Computed values

| compound | space group | case | method | remark | result |
|---|---|---|---|---|---|
| dihafnium sulfide | P6₃/mmc, No. 194 | -1.2% biaxial strain in the (10-10) plane | mBEEF | - | strain energy per atom 4.480 meV atom⁻¹; average in-plane normal stress (+ tensile, − compressive) -3.226 GPa |
| 15R-silicon carbide | - | -1.6% uniaxial strain along [11-20] | DFT (PBEsol) | - | strain energy per atom 3.956 meV atom⁻¹; stress along the uniaxial loading direction (positive for tension) -7.747 GPa |
| Sn₂Ni₃Cu₃ | Fmmm, No. 69 | +1.5% biaxial strain in the (100) plane | r2SCAN meta-GGA | doubtful | strain energy per atom 2.657 meV atom⁻¹ |
| calcium thioaluminate | R-3m, No. 166 | +3% shear strain between [1-100] and [0001] | rVV10 | - | strain energy per atom 0.922 meV atom⁻¹; shearing stress 0.447 GPa |
| alpha-titanium | - | +1% biaxial strain in the (10-10) plane | PET-OMAD-S (machine-learned potential) | - | strain energy per atom 1.794 meV atom⁻¹; average in-plane normal stress (+ tensile, − compressive) 1.863 GPa |
| corundum-type gallium oxide | - | +1.5% uniaxial strain along [1-100] | r2SCAN meta-GGA | - | strain energy per atom 1.974 meV atom⁻¹; stress along the uniaxial loading direction (positive for tension) 4.329 GPa |
| NiRu₂ | P-3m1, No. 164 | +1.6% biaxial strain in the (0001) plane | MS2 | doubtful | strain energy per atom 12.57 meV atom⁻¹ |
| NiCaF₆ | R-3, No. 148 | +3% uniaxial strain along [1-100] | r2SCAN+rVV10 | - | strain energy per atom 0.825 meV atom⁻¹; stress along the uniaxial loading direction (positive for tension) 0.720 GPa |
| Sn₂In₇ | P-31m, No. 162 | +0.8% biaxial strain in the (11-20) plane | HSE12s | - | strain energy per atom 0.707 meV atom⁻¹; average in-plane normal stress (+ tensile, − compressive) 0.567 GPa |
| ordered Mg₀.₇₅Hg₀.₂₅S | P-43m, No. 215 | +3% biaxial strain in the (110) plane | DFT (PBEsol) | - | strain energy per atom 11.61 meV atom⁻¹; average in-plane normal stress (+ tensile, − compressive) 2.729 GPa |
| Hg₂Cd₅S₆Se | Imm2, No. 44 | -1% uniaxial strain along [100] | DFT (PBEsol) | - | strain energy per atom 0.383 meV atom⁻¹; stress along the uniaxial loading direction (positive for tension) -0.483 GPa |
| zinc-blende ZnSe | F-43m | +4.5% uniaxial strain along [110], other dimensions held | PET-OMat-S+D3(BJ) (machine-learned potential) | - | strain energy per atom 14.28 meV atom⁻¹; stress along the uniaxial loading direction (positive for tension) 4.347 GPa |
| Pt₃NiTa₆ | Amm2, No. 38 | +1.5% biaxial strain in the (100) plane | EAM (force field) | - | strain energy per atom 5.862 meV atom⁻¹; average in-plane normal stress (+ tensile, − compressive) 3.654 GPa |
| zinc-blende mercury selenide | F-43m, No. 216 | -2% biaxial strain in the (111) plane | r2SCAN meta-GGA | - | strain energy per atom 6.037 meV atom⁻¹; average in-plane normal stress (+ tensile, − compressive) -1.612 GPa |
| GaBP2 | R3m | +2% biaxial strain in the (0001) plane | DFT (PBEsol) | - | strain energy per atom 9.125 meV atom⁻¹; average in-plane normal stress (+ tensile, − compressive) 4.559 GPa |
| Sn₃HgPb₂Se₆ | C2/m, No. 12 | -3% uniaxial strain along [010] | r2SCAN meta-GGA | - | strain energy per atom 4.073 meV atom⁻¹; stress along the uniaxial loading direction (positive for tension) -1.453 GPa |
| ferroelectric LiTaO3 | R3c | +1.5% biaxial strain in the (0001) plane | r2SCAN meta-GGA | - | strain energy per atom 3.095 meV atom⁻¹; average in-plane normal stress (+ tensile, − compressive) 3.520 GPa |
| Ga₄As₂BiP | I-4, No. 82 | -0.8% biaxial strain in the (110) plane | GFN1-xTB (tight binding) | - | strain energy per atom 1.024 meV atom⁻¹; average in-plane normal stress (+ tensile, − compressive) -0.775 GPa |
| LiSc2TaO6 | R3 | +1.5% biaxial strain in the (0001) plane | DFT (PBEsol) | - | strain energy per atom 4.938 meV atom⁻¹; average in-plane normal stress (+ tensile, − compressive) 4.554 GPa |
| ordered In₀.₅Al₀.₅N | Pmn2₁, No. 31 | -0.8% uniaxial strain along [010] | DFT (PBEsol) | - | strain energy per atom 0.631 meV atom⁻¹; stress along the uniaxial loading direction (positive for tension) -1.858 GPa |
| Zn₂CaSrCl₈ | I-4, No. 82 | +1.8% shear strain between [001] and [110] | MACE-MPA-0+D3(BJ) (machine-learned potential) | - | strain energy per atom 0.264 meV atom⁻¹; shearing stress 0.192 GPa |
| TiCs₂F₄Cl₂ | C2/m, No. 12 | +1.6% biaxial strain in the (001) plane | DFT (PBEsol) | - | strain energy per atom 0.849 meV atom⁻¹; average in-plane normal stress (+ tensile, − compressive) 0.311 GPa |
| α-germanium selenide | Pnma, No. 62 | +1% uniaxial strain along [010], other dimensions held | DFT-LDA | - | strain energy per atom 0.706 meV atom⁻¹; stress along the uniaxial loading direction (positive for tension) 1.030 GPa |
| Ga₂In₃AsSb₄ | R3m, No. 160 | -2.25% uniaxial strain along [0001] | r2SCAN meta-GGA | - | strain energy per atom 4.367 meV atom⁻¹; stress along the uniaxial loading direction (positive for tension) -1.970 GPa |